Calculated properties

| compound | system | functional | remark | result |
|---|---|---|---|---|
| Ge(110) surface with each topmost Ge atom bonded to one H atom | etch step (*Ge)(*GeH)2GeBr + H2O(g) → (*Ge)(*GeH)GeBr(OH) + *GeH2 (H2O breaking the Ge-Ge chain bond), 1.36 nm² surface cell | r2SCAN+rVV10 | not checked against measurements | adsorption energy ΔE_ads of the unreacted species (more negative = more strongly bound) -0.23 eV; energy of the product state with respect to the non-interacting reactants 1.28 eV |
| gas-phase protolytic ligand exchange between RhF6 and HN(CH3)2 forming Rh(N(CH3)2)F5 and HF | - | ωB97X-D3(BJ) | - | activation entropy at 298 K and 1 bar from separated reactants, quartet path -125.7 J/(mol K); ΔZPE‡ (quartet path, from separated reactants) -8.5 kJ/mol |